DFT results

formula  space group  theory  total magnetic moment per atom [μ_B/atom]
Lu2SiBr2  P-3m1  r2SCAN+D4  0.0